Calculated properties

According to r2SCAN+rVV10, AlN (wurtzite), Mg content 8.33% and Zr content 8.33% of cation sites ((0001) film, equibiaxial strain 0%, one SQS realization, cell contents Al40Mg4Zr4N48) has a mean Born effective charge of Al (perpendicular to c) of 2.57 e, a mean Born effective charge of Al (along c) of 2.73 e, a mean Born effective charge of Mg (perpendicular to c) of 1.83 e, a mean Born effective charge of Mg (along c) of 2.07 e, a mean Born effective charge of Zr (perpendicular to c) of 3.81 e and a mean Born effective charge of Zr (along c) of 4.20 e.
According to r2SCAN+rVV10, tetragonal (P42/nmc) ZrO2 with Al on 6.25% of the cation sites and compensating vacancies on 1.56% of the O sites (clamped to the polar phase's (001) plane at 0% biaxial strain, in its own lowest orientation, one quasi-random Zr30Al2O63 cell) has a mean Born effective charge of Al of 3.26 e, a mean Born effective charge of Zr of 5.33 e and a mean Born effective charge of O of -2.64 e.
At the r2SCAN+rVV10 level, the tetragonal P42/nmc phase of ZrO2 with Al on 6.25% of the cation sublattice, 1.56% of O sites vacant for charge compensation and a further 1.56% vacant without compensation (0 GPa, Zr30Al2O62 quasirandom supercell, single configuration) shows a mean Born effective charge of Al of 3.23 e, a mean Born effective charge of Zr of 5.32 e and a mean Born effective charge of O of -2.68 e.
At the r2SCAN+rVV10 level, polar Pca2₁ Hf0.5Zr0.5O2 with cation-site fractions of 6.25% Al and 6.25% Ta (0 GPa, Hf14Zr14Al2Ta2O64 quasirandom supercell, single configuration) shows a mean Born effective charge of Al of 3.44 e, a mean Born effective charge of Hf of 5.23 e, a mean Born effective charge of Zr of 5.31 e, a mean Born effective charge of Ta of 6.18 e and a mean Born effective charge of O of -2.61 e.